Calculated properties

r2SCAN gives hexagonal NbCrSi (niobium chromium silicide) (space group P-62m) a density of electronic states at ε_F of 0.48 per eV per atom.